First-principles data

| Formula | Case | Theory | Remark | Formation energy at the electrode Fermi level, referenced to hcp Ti [eV] |
|---|---|---|---|---|
| Ti vacancy in a stack of monoclinic HfO2(010) between TiN(001) electrodes with 7.5 more O per nm² | 6-fold N-coordinated site in the electrode, 4.4 Å from interface 1, 9.4×10¹³ cm⁻² | PBEsol | one site in one model; not checked against measurements | 4.33 |